{"compound": "argutite (GeO2)", "system": "tantalum interstitial migration, path: the lowest for long-range travel along one line, charge +3", "method": "HSE06", "remark": "a rival form or path lies close; not checked against measurements", "lowest principal value of the saddle's elastic dipole less the ground state's orientation average (positive if it expands the crystal) [eV]": -17.6, "middle principal value of the saddle's elastic dipole less the ground state's orientation average (positive if it expands the crystal) [eV]": -5.3, "highest principal value of the saddle's elastic dipole less the ground state's orientation average (positive if it expands the crystal) [eV]": 6.1}
{"compound": "cuprite (Cu2O)", "system": "argon interstitial migration, path: the lowest for long-range travel, charge 0", "method": "HSE06", "remark": "an unconfirmed saddle; depends on the cell's size; not checked against measurements", "lowest principal value of the saddle's elastic dipole less the ground state's orientation average (positive if it expands the crystal) [eV]": -11.6, "middle principal value of the saddle's elastic dipole less the ground state's orientation average (positive if it expands the crystal) [eV]": -11.6, "highest principal value of the saddle's elastic dipole less the ground state's orientation average (positive if it expands the crystal) [eV]": -4.8}
{"compound": "zinc-blende ZnSe", "system": "sodium interstitial migration, path: the lowest for long-range travel, charge +1", "method": "PBEsol", "remark": "not checked against measurements", "lowest principal value of the saddle's elastic dipole less the ground state's orientation average (positive if it expands the crystal) [eV]": -2.0, "middle principal value of the saddle's elastic dipole less the ground state's orientation average (positive if it expands the crystal) [eV]": 4.6, "highest principal value of the saddle's elastic dipole less the ground state's orientation average (positive if it expands the crystal) [eV]": 4.6}
{"compound": "rock-salt MgO", "system": "sulfur interstitial migration, path: the lowest for long-range travel within one plane, charge +2", "method": "r2SCAN", "remark": "a rival form or path lies close; not checked against measurements", "lowest principal value of the saddle's elastic dipole less the ground state's orientation average (positive if it expands the crystal) [eV]": -15.2, "middle principal value of the saddle's elastic dipole less the ground state's orientation average (positive if it expands the crystal) [eV]": -0.7, "highest principal value of the saddle's elastic dipole less the ground state's orientation average (positive if it expands the crystal) [eV]": 9.0}
{"compound": "zinc-blende InP", "space_group": "F-43m", "system": "carbon interstitial migration, path: the lowest for long-range travel, charge +2", "method": "HSE06", "remark": "a rival form or path lies close; the same calculation in r2SCAN missed its lab check", "lowest principal value of the saddle's elastic dipole less the ground state's orientation average (positive if it expands the crystal) [eV]": -8.0, "middle principal value of the saddle's elastic dipole less the ground state's orientation average (positive if it expands the crystal) [eV]": 0.4, "highest principal value of the saddle's elastic dipole less the ground state's orientation average (positive if it expands the crystal) [eV]": 4.6}
{"compound": "monoclinic ZrO2", "space_group": "P21/c", "system": "S migration by the interstitial mechanism, path: the lowest for long-range travel within one plane, charge +2", "method": "HSE06", "remark": "a rival form or path lies close; not checked against measurements", "lowest principal value of the saddle's elastic dipole less the ground state's orientation average (positive if it expands the crystal) [eV]": 4.4, "middle principal value of the saddle's elastic dipole less the ground state's orientation average (positive if it expands the crystal) [eV]": 15.4, "highest principal value of the saddle's elastic dipole less the ground state's orientation average (positive if it expands the crystal) [eV]": 23.7}
{"compound": "rhombohedral perovskite LaAlO3", "system": "chromium interstitial migration, path: the lowest for long-range travel, charge +2", "method": "HSE06", "remark": "rough, as the host's stress is far from linear; a rival form or path lies close; the supercell may bias an open shell's anisotropy; not checked against measurements", "lowest principal value of the saddle's elastic dipole less the ground state's orientation average (positive if it expands the crystal) [eV]": -10.0, "middle principal value of the saddle's elastic dipole less the ground state's orientation average (positive if it expands the crystal) [eV]": -6.4, "highest principal value of the saddle's elastic dipole less the ground state's orientation average (positive if it expands the crystal) [eV]": 32.8}
{"compound": "zinc-blende AlAs", "system": "indium interstitial migration, path: the lowest for long-range travel, charge +3", "method": "PBEsol", "remark": "a rival form or path lies close; not checked against measurements", "lowest principal value of the saddle's elastic dipole less the ground state's orientation average (positive if it expands the crystal) [eV]": -3.7, "middle principal value of the saddle's elastic dipole less the ground state's orientation average (positive if it expands the crystal) [eV]": -1.7, "highest principal value of the saddle's elastic dipole less the ground state's orientation average (positive if it expands the crystal) [eV]": 3.0}
{"compound": "cubic CaF2", "space_group": "Fm-3m", "system": "boron interstitial migration, path: the lowest for long-range travel, charge -1", "method": "HSE06", "remark": "a rival form or path lies close; the supercell may bias an open shell's anisotropy; not checked against measurements", "lowest principal value of the saddle's elastic dipole less the ground state's orientation average (positive if it expands the crystal) [eV]": -4.5, "middle principal value of the saddle's elastic dipole less the ground state's orientation average (positive if it expands the crystal) [eV]": -2.5, "highest principal value of the saddle's elastic dipole less the ground state's orientation average (positive if it expands the crystal) [eV]": 6.7}
{"compound": "HfSiO4", "space_group": "I41/amd", "system": "Au migration by the interstitial mechanism, path: the lowest for long-range travel along one line, charge +1", "method": "r2SCAN", "remark": "not checked against measurements", "lowest principal value of the saddle's elastic dipole less the ground state's orientation average (positive if it expands the crystal) [eV]": -2.4, "middle principal value of the saddle's elastic dipole less the ground state's orientation average (positive if it expands the crystal) [eV]": -1.5, "highest principal value of the saddle's elastic dipole less the ground state's orientation average (positive if it expands the crystal) [eV]": 2.6}
{"compound": "zinc-blende GaAs", "space_group": "F-43m", "system": "Sc migration by the vacancy mechanism, path: the lowest for long-range travel, on Ga's site, paired with a vacancy of Ga, charge -3", "method": "PBEsol", "remark": "a rival form or path lies close; the same calculation in r2SCAN missed its lab check", "lowest principal value of the saddle's elastic dipole less the ground state's orientation average (positive if it expands the crystal) [eV]": -5.4, "middle principal value of the saddle's elastic dipole less the ground state's orientation average (positive if it expands the crystal) [eV]": 0.9, "highest principal value of the saddle's elastic dipole less the ground state's orientation average (positive if it expands the crystal) [eV]": 3.1}
{"compound": "3C-GaP", "system": "diffusion of gallium-site hafnium via gallium vacancies, path: the lowest for long-range travel, charge -2", "method": "PBEsol", "remark": "a rival form or path lies close; not checked against measurements", "lowest principal value of the saddle's elastic dipole less the ground state's orientation average (positive if it expands the crystal) [eV]": -1.8, "middle principal value of the saddle's elastic dipole less the ground state's orientation average (positive if it expands the crystal) [eV]": 3.3, "highest principal value of the saddle's elastic dipole less the ground state's orientation average (positive if it expands the crystal) [eV]": 7.1}